Calculated properties

Formula	Space group	System	Theory	Remark	Result
In$_{3}$Ga$_{2}$PAs$_{4}$	Cm	-	DFT (r2SCAN)	-	ΔH$_{f}$ -0.41 eV atom⁻¹
V$_{8}$Sn(101)	I4/mmm	11.5 Å thick film	HISS	-	calculated band gap 0.00 eV
TaNb2O6	P42/mnm	(001) surface, 4.4 Å film	DFT (r2SCAN)	-	surface energy γ 1.61 J/m^2
Ba2InO3Br	P4/nmm	(100) surface, 10.6 Å film	hybrid DFT (HSE06)	-	ionization energy 5.37 eV
Ga$_{6}$PAs$_{5}$(010)	Cm	11.9 Å thick film	PBEsol+D3(BJ)	-	ionization energy 4.98 eV
NaPSe3	C2/m	(110) surface, 12.0 Å film	TASK	-	ionization energy 5.81 eV
Ti$_{2}$NbRh$_{3}$(110)	P4/mmm	4.1 Å thick film	hybrid DFT (HSE06)	-	vacuum work function 4.15 eV
CoNi2CuAl4	P4mm	neutral Ni-on-Al antisite (next to 6 Al, 4 Cu and 4 Ni), 32-atom cell	DFT (r2SCAN)	doubtful	total magnetic moment per cell 2.498 μ_B
MgTiCuIn(110)	P4mm	8.5 Å thick film	DFT (PBEsol)	-	vacuum work function 4.11 eV
Hf$_{8}$W$_{4}$Al$_{11}$Sn	C2/m	-	DFT (PBEsol)	-	electronic DOS in a window of about ±0.4 eV centered on the Fermi energy 0.619 states/eV per atom
MoPd$_{6}$Zn	P4/mmm	neutral Zn monovacancy, 32-atom supercell, elemental reference states	SG4	doubtful: it includes the strain energy of another functional's geometry	formation enthalpy 2.67 eV
TiVSn$_{2}$S$_{8}$	C2/m	neutral Ti interstitial, supercell size: 24 atoms	DFT (r2SCAN)	-	electronic DOS in a window of about ±0.4 eV centered on the Fermi energy 0.265 states/eV per atom; degree of spin polarisation around E$_{F}$ 54.01 %; total magnetic moment per cell 5.505 μ_B; largest atomic spin magnetic moment 1.824 μ_B
Mg$_{5}$VO$_{6}$	C2/m	substitutional S on the O site (site 2 of 2), 1/18 substitution	hybrid DFT (HSE06)	-	unit-cell parameter a 5.256 angstrom; cell parameter along the b axis 9.104 angstrom; unit cell dimension c 5.251 angstrom; average of the 6 shortest interatomic distances from the doping site 2.302 angstrom; relative change in volume per atom 4.816 %
YAlO$_{3}$	Pmc2$_{1}$	-	DFT (PBEsol)	doubtful	direction-averaged hole mass m$_{h}$ (harmonic mean) 0.946 m0
In$_{2}$AlTe$_{4}$	I-42m	-	HISS+SOC	-	electronic DOS in a window of about ±0.4 eV centered on the Fermi energy 0.257 states/eV per atom
ω-Ti	-	Li at a substitutional site (14-fold site), Li doping level: 2.78%	hybrid DFT (HSE06)	-	electronic DOS in a window of about ±0.4 eV centered on the Fermi energy 0.636 states/eV per atom
Au$_{5}$Ag$_{4}$In$_{3}$	Cm	neutral In monovacancy (next to 3 Ag, 3 Au and 6 In), supercell size: 36 atoms	DFT (r2SCAN)	doubtful: a label or description may not fit the structure that was computed	average outward breathing displacement of the defect's nearest neighbours -0.121 angstrom
Ca$_{3}$La$_{4}$(101)	I4/mmm	11.1 Å thick film	DFT (PBEsol)	-	calculated band gap 0.00 eV
Sn$_{2}$Ge$_{6}$Se$_{7}$Te	Pm	neutral Ge antisite on the Sn site (site 1 of 2), supercell size: 32 atoms	PBE0	-	calculated width of the largest electronic gap close to E$_{F}$ 1.827 eV; calculated HOMO-LUMO gap 1.827 eV
Ag$_{2}$CdSiS$_{2}$Se$_{2}$(110)	Fmm2	8.5 Å thick film	DFT (PBEsol)	-	calculated band gap 0.49 eV
Rh$_{4}$CoAl$_{5}$(101)	P4/mmm	11.6 Å thick film	BLYP	-	largest atomic spin magnetic moment 0.165 μ_B
Pb$_{2}$CdSeTe$_{2}$	P-3m1	substitutional As on the Te site, 1/8 substitution	SCAN	doubtful: the moment doesn't fit the electron count, so bands are partly filled on this k-mesh	calculated HOMO-LUMO gap 0.000 eV
Nb$_{5}$Mo$_{4}$	P-3m1	-	PET-MAD-S 1.6 (machine-learned potential)	-	compression modulus 145 GPa
Mg7ZnSeTe7	Pmm2	-	optPBE-vdW	-	direction-averaged hole mass m$_{h}$ (harmonic mean) 0.438 m0; energy of mixing ΔE$_{mix}$ (reference states: Mg$_{8}$SeTe$_{7}$ and Zn$_{8}$SeTe$_{7}$, both in space group Pmm2) 4.374 meV per atom
HfTiS$_{2}$Se$_{2}$	C2/m	two-dimensional structure, 1 layer thick	SCAN+rVV10	doubtful: it includes the strain energy of another functional's geometry	ΔH$_{f}$ -1.47 eV atom⁻¹
HfPt$_{3}$S$_{8}$	C2/m	-	DFT (r2SCAN)	-	calculated band gap 0.92 eV
SrLa$_{3}$Al$_{8}$	P3m1	substitutional Ga on the Al site (site 1 of 4), 1/24 substitution	DFT (PBEsol)	-	electronic DOS in a window of about ±0.4 eV centered on the Fermi energy 0.604 states/eV per atom
Ca$_{2}$ScO$_{3}$(001)	Immm	9.9 Å thick film	MS0	doubtful: it includes the strain energy of another functional's geometry	surface energy γ 0.60 J/m^2
K$_{2}$HgTe$_{2}$(010)	C2/m	10.6 Å thick film	hybrid DFT (HSE06)	-	calculated minimum direct band gap 2.502 eV
CdSb$_{2}$Se$_{4}$	C2/m	substitutional Hg on the Sb site, 1/12 substitution	BEEF-vdW	-	calculated width of the largest electronic gap close to E$_{F}$ 0.730 eV; calculated HOMO-LUMO gap 0.000 eV
MgCu2SiSe4	Pmn21	Ge substituting for Si, 1 in 4	DFT (r2SCAN)	-	substitution energy E$_{sub}$ 0.51 eV
Nb$_{2}$CN	P6$_{3}$/mmc	substitutional P on the C site, 1/8 substitution	DFT (PBEsol)	-	electronic DOS in a window of about ±0.4 eV centered on the Fermi energy 0.417 states/eV per atom